First-principles data

Al₂NP(112̄0) surface (R3m), 3.5 Å film / DFT (PBEsol) / ionization potential (IP): 5.92 eV
YAgOSe(112̄0) surface (R3̄m), 7.9 Å film / r2SCAN meta-GGA / ionization potential (IP): 5.25 eV
NaAlP₂Se₆, As-for-P substitution in a sheet, 7.14% As / r2SCAN meta-GGA / ionization potential (IP): 6.45 eV
Ba2HfOS3 (Immm), (010) surface, 7.5 Å film / HSEsol / ionization potential (IP): 4.43 eV
WO2Cl2, S substituting for Cl in a sheet, 25% S / TASK (remark: doubtful) / ionization potential (IP): 7.55 eV
Rb₂TeSe₂(110) surface (Cmc2₁), 12.7 Å film / MS0 / ionization potential (IP): 4.15 eV
ordered Mg₀.₂₅Zn₀.₇₅O(010) surface (Cmcm), 7.8 Å film / HSE12s / ionization potential (IP): 5.15 eV
Sn₂PtS₆ (C2/m), freestanding sheet, 2 layers / rVV10 / ionization potential (IP): 6.46 eV
AuAlS₂(010) surface (P2/c), 14.1 Å film / r2SCAN+rVV10 / ionization potential (IP): 5.45 eV
Al₂O₃(001) surface (P2₁/c), 10.1 Å film / r2SCAN meta-GGA / ionization potential (IP): 7.76 eV
GaSBr (Pmn21), sheet, 3 layers / HISS+SOC / ionization potential (IP): 7.79 eV
Cu₂ZrS₃, freestanding sheet / HISS / ionization potential (IP): 6.26 eV
HgZn₂S₃(010) surface (Cmc2₁), 10.2 Å film / r2SCAN+D4 / ionization potential (IP): 5.84 eV
Li4SrBi2 (R-3m), (11-20) surface, 7.2 Å film / HSE06 hybrid DFT / ionization potential (IP): 4.24 eV
YAgSe2 (P-3m1), (11-20) surface, 12.1 Å film / MS-PBEl / ionization potential (IP): 5.27 eV
Ga₄BP₅(112̄0) surface (R3m), 3.7 Å film / DFT-LDA / ionization potential (IP): 5.64 eV